Computed values

At the DFT-PBEsol level, a tetragonal InRh$_2$U$_2$(1 0 0) slab (#127) (3.8 Å film) shows an electronic density of states near the Fermi level (within about 0.2 eV) of 2.503 states/eV per atom, a spin polarization near the Fermi level of 63.47 % and a highest spin moment of any atom of 1.719 μB.
At the SevenNet-0 (machine-learned potential) level, an Al-for-Zn substitution (5-fold site) in monoclinic Ag$_3$Sr$_3$Zn$_8$ (#12) (1 in 16) shows a substitution energy of -0.12 eV.
At the r2SCAN+rVV10 level, a neutral O interstitial in monoclinic F$_5$FeH$_2$K$_2$O (#15) (44-atom cell) shows a net spin magnetic moment per cell of 20 μB and a highest spin moment of any atom of 4.137 μB.
According to WC, a rhombohedral Ba$_2$NiZn(11$\bar{2}$0) slab (#160) (4.3 Å film) has an electronic density of states near the Fermi level (within about 0.2 eV) of 0.450 states/eV per atom.
According to DFT (r2SCAN), a tetragonal MoRh$_2$Zn(1 1 0) slab (#123) (7.9 Å film) has a workfunction of 4.70 eV.
At the HISS+SOC level, the (010) surface of AgSbSe (Pnma) (4.3 Å film) shows a computed bandgap of 0.90 eV.
At the DFT-PBEsol level, a neutral Pd interstitial in monoclinic AgF$_4$Pd (#14) (24-atom cell, from the pure elements) shows an E$_{form}$ of 1.82 eV.
According to DFT-PBEsol, monoclinic N$_3$Sc$_2$Y (#11) has a bulk modulus of 193 GPa.
According to DFT (LDA), triclinic As$_5$Co$_3$La$_3$Ni$_3$P (#1) (middle pair) (remark: doubtful: it includes the strain energy of another functional's geometry) has an energy change ΔE on forming the pair from isolated defects of 0.179 eV.
At the hybrid DFT (HSE06) level, a Ca-for-K substitution in rhombohedral KRhSe$_2$ (#166) (1 in 7) shows a computed widest band gap in the vicinity of the Fermi level of 1.628 eV and a computed HOMO-LUMO gap of 0.000 eV.
At the optB88-vdW level, WAl3 (Pmm2) shows an electronic density of states near the Fermi level (within about 0.4 eV) of 0.336 states/eV per atom.
According to rVV10, rhombohedral AlBNP (#160) has a computed widest band gap in the vicinity of the Fermi level of 1.034 eV and a computed HOMO-LUMO gap of 1.034 eV.
According to DFT (r2SCAN), a tetragonal AuBaCoP(1 0 0) slab (#129) (7.6 Å film) (remark: doubtful: it includes the strain energy of another functional's geometry) has a surface energy per unit area of 0.87 J m-2.
According to DFT (r2SCAN), a neutral Al vacancy in Mn3AlB4 (Pmmm) (32-atom cell) has an electronic density of states near the Fermi level (within about 0.4 eV) of 0.476 states/eV per atom and a spin polarization near the Fermi level of -23.90 %.
At the DFT-PBEsol level, a neutral Nb-on-Pd antisite in NbRhPtPd (I-4m2) (32-atom cell) shows an electronic density of states near the Fermi level (within about 0.4 eV) of 0.637 states/eV per atom.
At the hybrid DFT (HSE06) level, tetragonal Al$_3$In$_4$N$_7$ (#119) shows a ΔE$_f$ of -0.52 eV atom⁻¹.